Calculated properties

K₂SiC₂₃N(PF₆)F₆(010) slab [No. 6]; r2SCAN+rVV10; surface energy γ 0.27 J/m2
Ni₃Ga₂As (nickel gallium arsenide) [No. 62], (101) surface plane, non-spin-polarized; DFT (r2SCAN); surface energy γ 1.45 J/m2
S(210) slab [No. 142]; r2SCAN+D4; surface energy γ 0.08 J/m2
ZrNb3Fe8 [P3m1], (10-13) surface; DFT (PBEsol); surface energy γ 3.03 J/m2
MgAlNbWN₄(011̄3) slab [No. 156]; DFT (r2SCAN); surface energy γ 2.62 J/m2
ZrMn₂Be₃ intermetallic [No. 191], (101̄0) surface plane; DFT (r2SCAN); surface energy γ 2.19 J/m2
CdBr₂Cl₃(021) slab [No. 1]; r2SCAN+rVV10 (remark: perhaps lowered by a distortion); surface energy γ 0.24 J/m2
NaLaAu₂As₂ (sodium lanthanum gold arsenide) [No. 58], (110) surface plane; r2SCAN+rVV10; surface energy γ 0.91 J/m2
gamma-GaSe(112̄0) slab [No. 160]; r2SCAN+rVV10; surface energy γ 0.84 J/m2
LiAl₂H₇ (lithium aluminum hydride) [No. 15], (111) surface plane; DFT (r2SCAN); surface energy γ 0.52 J/m2
MgPtTe (magnesium platinum telluride) [No. 216], (331) surface plane; r2SCAN+rVV10; surface energy γ 0.89 J/m2
Sc3Pt4In [Pmma], (110) surface; DFT (r2SCAN); surface energy γ 1.36 J/m2